When O9 Ti1 V3 (Cc) is calculated with r2SCAN+U and HSE06 (remark: signs depend on the cell's orientation), the piezoelectric strain coefficient (d31) is -4.3 pC/N, the piezoelectric strain coefficient (d32) is -2.2 pC/N, the piezoelectric strain coefficient (d33) is 4.6 pC/N and the piezoelectric strain coefficient (d35) is 1.5 pC/N.
When roquesite (copper indium sulfide) is calculated with r²SCAN (remark: signs depend on the cell's orientation), the piezoelectric strain coefficient (d14) is 5.4 pC/N and the piezoelectric strain coefficient (d36) is 8.4 pC/N.
When K2ZnP4O12 (Cc) is calculated with r²SCAN (remark: signs depend on the cell's orientation), the piezoelectric strain coefficient (d11) is -0.9 pC/N, the piezoelectric strain coefficient (d12) is 0.6 pC/N, the piezoelectric strain coefficient (d13) is 2.1 pC/N, the piezoelectric strain coefficient (d15) is -0.2 pC/N, the piezoelectric strain coefficient (d24) is 3.0 pC/N and the piezoelectric strain coefficient (d26) is -5.1 pC/N.
We ran r2SCAN+rVV10 and r2SCAN on Ba1 S2 Sn1 (Pm) (remark: signs depend on the cell's orientation) and found that its piezoelectric strain coefficient (d11) is 10.0 pC/N, its piezoelectric strain coefficient (d12) is -5.4 pC/N, its piezoelectric strain coefficient (d13) is -2.2 pC/N, its piezoelectric strain coefficient (d15) is -1.4 pC/N, its piezoelectric strain coefficient (d24) is -10.1 pC/N and its piezoelectric strain coefficient (d26) is 8.5 pC/N.
When orthorhombic barium metasilicate is calculated with r²SCAN (remark: signs depend on the cell's orientation), the piezoelectric strain coefficient (d14) is 2.0 pC/N, the piezoelectric strain coefficient (d25) is -0.8 pC/N and the piezoelectric strain coefficient (d36) is 7.4 pC/N.
When Cd1 Te3 Zn2 (Cc) is calculated with r2SCAN+rVV10 and r2SCAN (remark: signs depend on the cell's orientation), the piezoelectric strain coefficient (d31) is -0.2 pC/N, the piezoelectric strain coefficient (d32) is 0.1 pC/N, the piezoelectric strain coefficient (d33) is 0.2 pC/N and the piezoelectric strain coefficient (d35) is 0.1 pC/N.
When Mg1 O6 Ti2 V1 (R3) is calculated with r2SCAN+U and HSE06 (remark: signs depend on the cell's orientation), the piezoelectric strain coefficient (d11) is 1.5 pC/N, the piezoelectric strain coefficient (d14) is 0.6 pC/N, the piezoelectric strain coefficient (d15) is 29.5 pC/N, the piezoelectric strain coefficient (d22) is 4.9 pC/N, the piezoelectric strain coefficient (d31) is 0.4 pC/N and the piezoelectric strain coefficient (d33) is 6.0 pC/N.
When Bi2 Ga1 Mn1 O6 (P1) is calculated with r2SCAN+U and HSE06 (remark: signs depend on the cell's orientation), the piezoelectric strain coefficient (d21) is -13.6 pC/N, the piezoelectric strain coefficient (d22) is -27.2 pC/N, the piezoelectric strain coefficient (d23) is 25.4 pC/N, the piezoelectric strain coefficient (d24) is -8.2 pC/N, the piezoelectric strain coefficient (d25) is 5.9 pC/N and the piezoelectric strain coefficient (d26) is 13.6 pC/N.
We ran r²SCAN on K2SnO2 (P212121) (remark: signs depend on the cell's orientation) and found that its piezoelectric strain coefficient (d14) is 5.0 pC/N, its piezoelectric strain coefficient (d25) is 7.9 pC/N and its piezoelectric strain coefficient (d36) is 2.9 pC/N.
We ran r²SCAN on ordered Ga0.5Al0.5PO4 (C2) (remark: signs depend on the cell's orientation) and found that its piezoelectric strain coefficient (d14) is -5.9 pC/N, its piezoelectric strain coefficient (d16) is -1.7 pC/N, its piezoelectric strain coefficient (d21) is -1.2 pC/N, its piezoelectric strain coefficient (d22) is -1.4 pC/N, its piezoelectric strain coefficient (d23) is 1.8 pC/N and its piezoelectric strain coefficient (d25) is -6.2 pC/N.
When CoRh2TiO6 (R3) is calculated with r2SCAN+U and HSE06 (remark: signs depend on the cell's orientation), the piezoelectric strain coefficient (d11) is 2.7 pC/N, the piezoelectric strain coefficient (d14) is 2.8 pC/N, the piezoelectric strain coefficient (d15) is -11.8 pC/N, the piezoelectric strain coefficient (d22) is 1.4 pC/N, the piezoelectric strain coefficient (d31) is -2.5 pC/N and the piezoelectric strain coefficient (d33) is 2.2 pC/N.
We ran r2SCAN+rVV10 and r2SCAN on Al3 As1 Se3 (Cm) (remark: signs depend on the cell's orientation) and found that its piezoelectric strain coefficient (d11) is 1.8 pC/N, its piezoelectric strain coefficient (d12) is 0.5 pC/N, its piezoelectric strain coefficient (d13) is -0.5 pC/N, its piezoelectric strain coefficient (d15) is 4.0 pC/N, its piezoelectric strain coefficient (d24) is 1.7 pC/N and its piezoelectric strain coefficient (d26) is 3.9 pC/N.
We ran r²SCAN on N2 O1 Sr1 W1 (P1) (remark: signs depend on the cell's orientation) and found that its piezoelectric strain coefficient (d11) is -3.8 pC/N, its piezoelectric strain coefficient (d12) is 4.2 pC/N, its piezoelectric strain coefficient (d13) is 1.3 pC/N, its piezoelectric strain coefficient (d14) is -8.0 pC/N, its piezoelectric strain coefficient (d15) is -55.4 pC/N and its piezoelectric strain coefficient (d16) is -13.4 pC/N.
We ran r²SCAN on Sr2B5O9(OH)·H2O (P1) (remark: signs depend on the cell's orientation) and found that its piezoelectric strain coefficient (d21) is -2.0 pC/N, its piezoelectric strain coefficient (d22) is 1.4 pC/N, its piezoelectric strain coefficient (d23) is 0.4 pC/N, its piezoelectric strain coefficient (d24) is 1.8 pC/N, its piezoelectric strain coefficient (d25) is 0.5 pC/N and its piezoelectric strain coefficient (d26) is 0.5 pC/N.
When Ag2 F2 S1 Se1 Sr2 (P4mm) is calculated with r²SCAN (remark: signs depend on the cell's orientation), the piezoelectric strain coefficient (d15) is 2.8 pC/N, the piezoelectric strain coefficient (d31) is 0.4 pC/N and the piezoelectric strain coefficient (d33) is -0.2 pC/N.
We ran r²SCAN on beryllium sulfide (P63mc) (remark: signs depend on the cell's orientation) and found that its piezoelectric strain coefficient (d15) is 2.1 pC/N, its piezoelectric strain coefficient (d31) is 0.8 pC/N and its piezoelectric strain coefficient (d33) is -1.6 pC/N.